- AlH(CH3)2 adsorbed on Al/Co-terminated CoAl(110) precovered with 3.3 PF3 per nm², 0.91 nm² cell: rev-vdW-DF2 (remark: a pose with a barely broken bond is lower; an adsorbed state may be short-lived; only a state on top of the layer, and a chemisorbed one may have been missed; it may split as it lands) largest Al-C bond length inside the adsorbate 1.97 Å, internal Al-H bond length of the adsorbate 1.60 Å